First-principles data

crystal, symmetry, system, experiment, method, E_vac − EF [eV]
(100) Mn2Ga3 surface, P4/m, -, -, r²SCAN, 4.7
(11-20) NaMo6Se8 surface, R-3, -, -, r²SCAN, 5.3
(103) Sc4AuGa3 surface, P4/mmm, -, -, r2SCAN+rVV10, 3.8
(101) Sn5Se7 surface, C2/m, -, -, r2SCAN+rVV10, 5.0
(10-10) Zr5Sb3 surface, P6_3/mcm, -, -, r²SCAN, 4.1
(01-12) Na6PdSi2 surface, R-3m, -, -, r²SCAN, 2.5
Ti2VMo2, R-3m, (01-18) surface, -, r²SCAN, 4.1
(0001) SbTe2 surface, P-3m1, -, -, r2SCAN+D4, 5.2
(10-3) Zr4Cu2In5 surface, P2/m, -, -, r²SCAN, 4.0
(21-31) Mo3Se4 surface, R-3, -, -, r2SCAN+rVV10, 5.3
RuBe3, I4/mmm, (114) surface, -, r²SCAN, 4.4
(100) A15 Mo3Ir surface, -, -, -, GGA-PBEsol, 4.6
(310) ScNb2Si2 surface, P4/mbm, -, -, r²SCAN, 3.9
(101) SrPd2Ga2 surface, P4/nmm, -, -, r²SCAN, 2.9
(311) Sc2Ir6B surface, Fm-3m, -, -, r²SCAN, 4.5
(102) orthorhombic TaNi3 surface, -, spin-paired calculation, -, r2SCAN+rVV10, 4.8
Zr3IrN, Cmcm, (130) surface, -, r²SCAN, 3.8
Mg4Ag2Ga5, P2/m, (10-1) surface, -, r²SCAN, 4.3
(0001) Zr5Ge3B surface, P6_3/mcm, -, -, r²SCAN, 3.2
(101) Li3Sr2Sn5 surface, Ibam, -, -, r²SCAN, 3.7
(211) B2 LaIn surface, -, -, -, r²SCAN, 3.0
Cr5B3, I4/mcm, "(001) surface, no spin", Cr5B3 (I4/mcm): work function 2.74 eV (298 K), r²SCAN, 4.8
Ni3B, Pnma, "(101) surface, no spin", -, GGA-PBEsol, 4.8
(10-12) ZnTi3N2 surface, P6_3/mmc, -, -, r²SCAN, 3.4